Simulation summary

r2SCAN+rVV10 run on the Wulff shape of wurtzite (P63mc) ZnO, with water at a chemical potential of -1.5 eV from a free molecule's energy at 0 K, built from the faces (0001), (10-10), (11-20) (remark: not checked against measurements) finished: percentage of surface area on (10-10) facets = 44 %, percentage of surface area on (0001) facets = 34 %, percentage of surface area on (11-20) facets = 22 %